{"formula": "scandium-doped Hf0.5Zr0.5O2, antipolar orthorhombic phase (Pbca), 12.5% of cation sites doped, 3.12% of oxygen sites vacant as compensation", "case": "epitaxially strained to the (001) plane of the polar phase at 0% biaxial strain, in its own lowest-energy orientation, single Hf14Zr14Sc4O62 SQS", "xc": "DFT (PBEsol)", "remark": "not checked against measurements", "energy relative to the polar Pca21 film [meV per formula unit]": -3.9}
{"formula": "monoclinic (P21/c) Hf0.5Zr0.5O2 with Sr on 6.25% of the cation sites and compensating vacancies on 3.12% of the O sites", "case": "clamped to the polar phase's (001) plane at 0% biaxial strain, in its own lowest orientation, one quasi-random Hf15Zr15Sr2O62 cell", "xc": "DFT (PBEsol)", "remark": "not checked against measurements", "energy relative to the polar Pca21 film [meV per formula unit]": -25.5}
{"formula": "polar orthorhombic (Pca21) Hf0.5Zr0.5O2 with Ba on 6.25% of the cation sites and compensating vacancies on 3.12% of the O sites", "case": "clamped to the polar phase's (001) plane at +2% biaxial strain, in its own lowest orientation, one quasi-random Hf15Zr15Ba2O62 cell", "xc": "HSE06 on r2SCAN+rVV10 geometries", "remark": "not checked against measurements", "energy relative to the polar Pca21 film [meV per formula unit]": -13.7}
{"formula": "nonpolar orthorhombic Pbcn polymorph of HfO2 at an Y cation fraction of 6.25% and a compensating O-vacancy site fraction of 1.56%", "case": "epitaxially strained to the (111) plane of the polar phase at +3% biaxial strain, in its own lowest-energy orientation, single Hf30Y2O63 SQS", "xc": "r2SCAN meta-GGA", "remark": "not checked against measurements", "energy relative to the polar Pca21 film [meV per formula unit]": 15.7}